Calculated properties

Formula & Space group & Case & Method & Result \\
\hline
tetragonal AlCd$_{2}$LiO$_{4}$ & I$\bar{4}$2m, no. 121 & in the LiZn$_{2}$AlO$_{4}$ lattice & DD-r2SCANH & calculated lowest direct band-gap energy E$_{dir}$ 4.281 eV \\
ScAuO2 & P63/mmc & +1% biaxial strain in the (0001) plane & HSE06 & calculated lowest direct band-gap energy E$_{dir}$ 3.036 eV \\
N2S3O & Cc & - & HISS+SOC & calculated lowest direct band-gap energy E$_{dir}$ 3.427 eV \\
tetragonal Al$_{2}$SrTe$_{4}$ & P4/nbm, no. 125 & -3% biaxial strain in (110), no Poisson relaxation & r²SCAN & calculated lowest direct band-gap energy E$_{dir}$ 1.675 eV \\
KNaZnS2 & C2/c & - & PBEsol & calculated lowest direct band-gap energy E$_{dir}$ 2.328 eV \\
monoclinic ordered CdSe$_{0.25}$Te$_{0.75}$ & Pm, no. 6 & -1.5% (001) biaxial strain & TPSSh & calculated lowest direct band-gap energy E$_{dir}$ 1.242 eV \\
Hf3GeO8 & P-43m & - & DD-RSH-CAM & calculated lowest direct band-gap energy E$_{dir}$ 7.171 eV \\
monoclinic VRbBr$_{6}$ & C2/m, no. 12 & - & HSE06 & calculated lowest direct band-gap energy E$_{dir}$ 1.383 eV; harmonic average of the effective mass of holes over crystal directions 1.683 m0 \\
tetragonal PtSO$_{4}$ & I$\bar{4}$, no. 82 & - & optB86b-vdW & calculated lowest direct band-gap energy E$_{dir}$ 1.749 eV \\
orthorhombic Cs$_{2}$H$_{2}$FCl$_{3}$ & Fmm2, no. 42 & under uniaxial strain of -1.2% in the [100] direction & M06-SX & calculated lowest direct band-gap energy E$_{dir}$ 6.196 eV \\
orthorhombic PdRb$_{2}$F$_{3}$I & Amm2, no. 38 & - & HSE06 & calculated lowest direct band-gap energy E$_{dir}$ 2.034 eV \\
LiHfIrGe & F-43m & - & HLE17 & calculated lowest direct band-gap energy E$_{dir}$ 1.221 eV \\
trigonal Pb$_{2}$Pt$_{3}$Ti$_{3}$Si & P3m1, no. 156 & - & SCAN+rVV10 & calculated lowest direct band-gap energy E$_{dir}$ 1.357 eV \\
trigonal V$_{2}$SnSrO$_{8}$ & P$\bar{3}$m1, no. 164 & -3% (11$\bar{2}$0) biaxial strain & DD-RSH-CAM & calculated lowest direct band-gap energy E$_{dir}$ 6.963 eV \\
cubic PtS$_{2}$ & Fd$\bar{3}$m, no. 227 & - & r²SCAN & calculated lowest direct band-gap energy E$_{dir}$ 1.592 eV \\
cubic TiAg$_{3}$NaS$_{4}$ & P$\bar{4}$3m, no. 215 & - & TASK & calculated lowest direct band-gap energy E$_{dir}$ 2.269 eV \\